[r2SCAN meta-GGA] Au5Ga3 (P4/mmm, no. 123), on the lattice of Au5Al3: ⟨dNN⟩ = 2.740 Å, ⟨d⟩ from the Ga site to its 10 NNs = 2.799 Å
[HSE06 hybrid DFT] Li2CrBr4 (C2/m, no. 12), +1.6% biaxial strain in the (010) plane, other dimensions held: ⟨dNN⟩ = 2.597 Å, min. Li–1NN distance = 2.689 Å, largest Li–ligand distance in the first coordination shell = 2.945 Å
[r2SCAN meta-GGA] Li2MgNi3H9 (P-3m1, no. 164), +3% biaxial strain in the (0001) plane, other dimensions held: ⟨dNN⟩ = 1.777 Å, min. Li–1NN distance = 2.261 Å, largest Li–ligand distance in the first coordination shell = 2.380 Å
[r2SCAN meta-GGA] Ca3Sn2O7 (I4/mmm, no. 139), on the lattice of Ca3V2O7: ⟨dNN⟩ = 2.003 Å, ⟨d⟩ from the Sn site to its 6 NNs = 1.912 Å
[DFT (PBEsol)] CuGaTi2O6 (R3, no. 146), -3.6% biaxial strain in the (10-10) plane, other dimensions held: ⟨dNN⟩ = 1.871 Å, min. Ti–1NN distance = 1.851 Å, largest Ti–ligand distance in the first coordination shell = 2.060 Å
[r2SCAN+D3(BJ)] SnPtS2Te2 (P2/m, no. 10), on the lattice of TiPtS2Te2: ⟨dNN⟩ = 2.499 Å, ⟨d⟩ from the Sn site to its 4 NNs = 2.542 Å
[rev-vdW-DF2] In2SnF4 (I4/mmm, no. 139), on the lattice of In2PbF4: ⟨dNN⟩ = 2.493 Å, ⟨d⟩ from the Sn site to its 8 NNs = 2.535 Å
[HSE06 hybrid DFT] CaZrSiGeO7 (P1, no. 1), -2.4% biaxial strain in the (001) plane, other dimensions held: ⟨dNN⟩ = 1.747 Å, min. Ca–1NN distance = 2.238 Å, largest Ca–ligand distance in the first coordination shell = 2.661 Å
[HSE06 hybrid DFT] Sc2Y2GaN5 (R-3m, no. 166), on the lattice of Sc2In2GaN5: ⟨dNN⟩ = 2.234 Å, ⟨d⟩ from the Y site to its 6 NNs = 2.326 Å
[r2SCAN+D3(BJ)] C12H6S6 (C2/c, no. 15), on the lattice of C12H6Se6: ⟨dNN⟩ = 1.321 Å, mean radius of the first coordination shell around the sulfur site = 1.745 Å
[DFT (PBEsol)] SnPbSe2, atomically thin sheet, on the lattice of SnHgSe2: ⟨dNN⟩ = 2.811 Å, out-of-plane distance between the outermost atoms = 6.608 Å, ⟨d⟩ from the Pb site to its 4 NNs = 3.070 Å
[r2SCAN meta-GGA] Rh4PdNi (Amm2, no. 38), on the lattice of Co4PdNi: ⟨dNN⟩ = 2.498 Å, ⟨d⟩ from the Rh site to its 12 NNs = 2.537 Å
[r2SCAN meta-GGA] CoNi3Pd4 (R3m, no. 160), on the lattice of CoNi3Cu4: ⟨dNN⟩ = 2.443 Å, ⟨d⟩ from the Pd site to its 12 NNs = 2.522 Å
[r2SCAN meta-GGA] Ba2LaAcO4Br2 (Amm2, no. 38), on the lattice of Ba2LaAcO4I2: ⟨dNN⟩ = 2.694 Å, ⟨d⟩ from the Br site to its 22 NNs = 4.150 Å
[HSE06 hybrid DFT] Ba3MoO6 (C2/m), +6.75% shear strain between [100] and [010]: ⟨dNN⟩ = 2.124 Å, min. Mo–1NN distance = 1.906 Å, largest Mo–ligand distance in the first coordination shell = 1.936 Å
[r2SCAN meta-GGA] infinite-layer CaCuO2, +3.6% shear strain between [001] and [100]: ⟨dNN⟩ = 2.048 Å, min. Ca–1NN distance = 2.441 Å, largest Ca–ligand distance in the first coordination shell = 2.529 Å